First-principles data

* Lu₆Ge₄O₁₇ (space group P2/c): r²SCAN shifted to the HSE06 gap long-wavelength limit of the optical refractive index n∞ 1.82, high-frequency dielectric constant ε∞ 3.30, n at 589 nm 1.84, birefringence in the long-wavelength limit 0.008, Δn at 589 nm 0.008, Vd 54
* KAgTeCl₆ (space group P312): r²SCAN+rVV10 shifted to the HSE06 gap long-wavelength limit of the optical refractive index n∞ 1.95, high-frequency dielectric constant ε∞ 3.81, n at 589 nm 2.04, birefringence in the long-wavelength limit 0.052, Δn at 589 nm 0.070, Vd 14
* CaMnOS (space group Cmc2₁): r²SCAN shifted to the HSE06 gap long-wavelength limit of the optical refractive index n∞ 2.11, high-frequency dielectric constant ε∞ 4.45, n at 589 nm 2.19, birefringence in the long-wavelength limit 0.107, Δn at 589 nm 0.133, Vd 18
* NaInCl3 (space group R3): r²SCAN+rVV10 shifted to the HSE06 gap long-wavelength limit of the optical refractive index n∞ 1.83, high-frequency dielectric constant ε∞ 3.33, n at 589 nm 1.89, birefringence in the long-wavelength limit 0.005, Δn at 589 nm 0.001, Vd 17
* RbCoCr₂O₈ (space group P1̄): r²SCAN+U shifted to the HSE06 gap long-wavelength limit of the optical refractive index n∞ 2.16, high-frequency dielectric constant ε∞ 4.65, n at 589 nm 2.28, birefringence in the long-wavelength limit 0.070, Δn at 589 nm 0.105, Vd 12
* Pb3Ga3Ge2SbO14 (space group P321): r²SCAN shifted to the HSE06 gap long-wavelength limit of the optical refractive index n∞ 1.99, high-frequency dielectric constant ε∞ 3.95, n at 589 nm 2.04, birefringence in the long-wavelength limit 0.002, Δn at 589 nm 0.001, Vd 29
* PtTiS₄ (space group P2/m): r²SCAN+rVV10 shifted to the HSE06 gap long-wavelength limit of the optical refractive index n∞ 3.68, high-frequency dielectric constant ε∞ 13.6, n at 589 nm 3.31, birefringence in the long-wavelength limit 0.882, Δn at 589 nm 1.247, direct absorption onset at α = 1 μm⁻¹ 1.35 eV
* Fr₂CoSe₂ (space group Ibam): r²SCAN+rVV10 shifted to the HSE06 gap long-wavelength limit of the optical refractive index n∞ 2.09, high-frequency dielectric constant ε∞ 4.36, n at 589 nm 2.20, birefringence in the long-wavelength limit 0.153, Δn at 589 nm 0.218, Vd 11
* C₆H₅N₅ (space group P1̄): r²SCAN+rVV10 shifted to the HSE06 gap long-wavelength limit of the optical refractive index n∞ 1.80, high-frequency dielectric constant ε∞ 3.23, n at 589 nm 1.84, birefringence in the long-wavelength limit 0.490, Δn at 589 nm 0.537, Vd 26
* ZnIBr (space group Ima2): r²SCAN+rVV10 shifted to the HSE06 gap long-wavelength limit of the optical refractive index n∞ 1.94, high-frequency dielectric constant ε∞ 3.77, n at 589 nm 2.00, birefringence in the long-wavelength limit 0.080, Δn at 589 nm 0.088, Vd 24
* In2(CN2)3 (space group R-3c): r²SCAN shifted to the HSE06 gap long-wavelength limit of the optical refractive index n∞ 1.97, high-frequency dielectric constant ε∞ 3.88, n at 589 nm 2.03, birefringence in the long-wavelength limit 0.652, Δn at 589 nm 0.721, Vd 22
* FeTaO4 (space group P2/c): r²SCAN+U shifted to the HSE06 gap long-wavelength limit of the optical refractive index n∞ 2.24, high-frequency dielectric constant ε∞ 5.03, n at 589 nm 2.33, birefringence in the long-wavelength limit 0.092, Δn at 589 nm 0.110, Vd 19
* Cs₂H₂Te (space group C2/c): r²SCAN+rVV10 shifted to the HSE06 gap long-wavelength limit of the optical refractive index n∞ 1.93, high-frequency dielectric constant ε∞ 3.74, n at 589 nm 2.04, birefringence in the long-wavelength limit 0.024, Δn at 589 nm 0.032, Vd 12
* SrV₂O₆ (space group C2/c): r²SCAN shifted to the HSE06 gap long-wavelength limit of the optical refractive index n∞ 1.85, high-frequency dielectric constant ε∞ 3.41, n at 589 nm 1.90, birefringence in the long-wavelength limit 0.090, Δn at 589 nm 0.091, Vd 23
* C₂₀H₂₂N₈Pd (space group P1̄): r²SCAN+rVV10 shifted to the HSE06 gap long-wavelength limit of the optical refractive index n∞ 1.86, high-frequency dielectric constant ε∞ 3.45, n at 589 nm 1.93, birefringence in the long-wavelength limit 0.493, Δn at 589 nm 0.586, Vd 15
* Na₂Sn₂Ge₂O₇ (space group P3̄): r²SCAN shifted to the HSE06 gap long-wavelength limit of the optical refractive index n∞ 1.96, high-frequency dielectric constant ε∞ 3.84, n at 589 nm 2.05, birefringence in the long-wavelength limit 0.143, Δn at 589 nm 0.198, Vd 14